Calculations on trigonal ZnPdCl6 in #163 with r2SCAN+rVV10 yield a calculated smallest direct gap of 1.66 eV. With r2SCAN+rVV10, we obtain for triclinic CsSnSe3 in #2 a m*_DOS (electrons) of 0.75 m_0, a N_c at 300 K of 1.6e+19 cm^-3, a spacing of the two lowest CBs of 0.77 eV, a hole effective mass of 1.8 m_0, a m*_DOS,h of 2.0 m_0 and a valence band effective density of states N_v at 300 K of 7.1e+19 cm^-3. With r2SCAN, we obtain for orthorhombic LaYIn4 in #44 a calculated band-gap energy of 0.0 eV. With r2SCAN+U, we obtain for spodiosite-type Ca2CrO4Cl an average spin moment per Cr atom including induced moments of 1 μ_B.